| Compound | Symmetry | Case | Theory | Remark | Result |
|---|---|---|---|---|---|
| amorphous MoO3 with 4.1 OH per nm² (a model of molybdenum's native oxide) | - | reaction O-H* + MoO2Br2 → O-MoOBr2(OH)*, 1.46 nm² cell | optB88-vdW//r²SCAN+rVV10 | r2SCAN+rVV10 missed its lab check on barriers; from a constrained structure, not a true saddle; one patch of a glass that a learned potential made | activation barrier (from the adsorbed state) 0.51 eV; transition-state energy (relative to the separated reactants) -0.49 eV |
| Sr2TiO4:La,Al (RP structure, 2 La_Sr and 2 Al_Ti per 4 f.u.) | - | lowest arrangement found, stress-free, space group Pmma, the ideal Ruddlesden-Popper cell's axes a ≤ b, single domain at 0 K and fixed strain | DFT-LDA | the same calculation in r2SCAN+rVV10 missed its lab check | mean static permittivity 25.4; static permittivity along a 28.8; static permittivity along b 28.8; static permittivity along c 18.8 |
| amorphous In-Zn oxide (In:Zn = 2:1) | - | Zn atom (neighbours O at 1.92, 1.97 and 2.07 Å; nearest metal Zn at 2.70 Å; 1.84 Å from the defect) at an O vacancy (charge +1; the missing O was bonded to 1 In and 2 Zn; nearest metals Zn at 1.8 Å, In at 2.1 Å, Zn at 2.5 Å, In at 3.5 Å and In at 3.5 Å) | LAK on r²SCAN geometries | a learned potential made the glass; this form is never the stable one in HSE06 | net s spin on the atom (in its PAW sphere) 0.042 electrons; net p spin on the atom (in its PAW sphere) 0.055 electrons; net d spin on the atom (in its PAW sphere) 0.010 electrons |
| hydroxylated (101) surface of α-cristobalite SiO2, 4.9 OH nm⁻², all single silanols | - | reaction O-TaCl4* + GeH4 → O-TaHCl3* + GeH3Cl (ligand swap with a co-reactant; following O-H* + TaCl5 → O-TaCl4* + HCl; the grafted Ta is bonded to one O and one OH of the surface), slab model with a 1.63 nm² lateral cell | ωB97M-V//r²SCAN+rVV10 | not checked against measurements | activation barrier (from the adsorbed state) 1.10 eV; transition-state energy (relative to the separated reactants) 0.79 eV; reverse barrier (from the adsorbed products) 0.47 eV; overall barrier (largest rise from any state to a later one, desorption included) 1.14 eV |
| Si-terminated Mo3Si(110) with one Si atom in the surface plane replaced by Ta | - | - | rev-vdW-DF2 | - | height of Ta above the clean surface's top atoms 0.23 Å; displacement of Ta from the lattice site 0.24 Å; distance from Ta to the nearest Mo 2.64 Å; Bader charge of Ta 0.27 e; largest displacement of a host atom 0.08 Å |
| α-quartz GeO2 | P3121 | interstitial As, in the lowest form on its migration path | r²SCAN | a rival form or path lies close; not checked against measurements | relaxation volume (charge +3, Fermi level at the valence band top) 9.0 Å³; relaxation volume (charge +3, Fermi level at the conduction band bottom) 29.0 Å³ |
| bare Si(001) slab with the (2×1) reconstruction | - | band of the bend of SiH bonded to two Cl and Ge (the lower in wavenumber of 2 such; one mode per cell) at the reacting site after the step SiH2Cl2(g) → SiHCl2* + H* (at the two atoms of one dimer (bare Ge and bare Ge)), computational cell 2.4 nm² in area | r²SCAN+rVV10 | not checked against measurements; this method's intensities are noisy on Si and Ge, and weak ones by twofold or more; the product may have lower forms | infrared intensity (per cell, field normal to the surface) 78 km/mol |
| clean Si(001)-2×1, calculated in a cell of four dimers | - | neutral C atom on Si's site, simulation box cross-sectional area: 1.18 nm2 | r²SCAN+rVV10 | this method missed its lab check | segregation energy from the ninth atomic layer to the top atomic layer (negative if favourable) -0.82 eV; segregation energy from the ninth atomic layer to the second atomic layer (negative if favourable) -0.14 eV; segregation energy from the ninth atomic layer to the third atomic layer (between the dimer rows) (negative if favourable) 0.50 eV; segregation energy from the ninth atomic layer to the third atomic layer (under a dimer row) (negative if favourable) -0.67 eV; segregation energy from the ninth atomic layer to the fourth atomic layer (between the dimer rows) (negative if favourable) 0.40 eV; segregation energy from the ninth atomic layer to the fourth atomic layer (under a dimer row) (negative if favourable) -0.65 eV |